Calculated properties

bare (110) surface of rutile TiO2, surface O atom (bonded to 2 Ti, and to Zn of the adsorbate; level with the adsorbate-free surface's top heavy atom; one of 2 alike) beside the adsorbed product of the step ZnEt2 → ZnEt* + Et*, coverage 0.87 per nm² by r²SCAN+rVV10 (remark: the product may have lower forms) -> shortest bond length O-Ti 1.85 Å, longest bond length O-Ti 1.93 Å, bond length O-Zn (to the adsorbate) 2.16 Å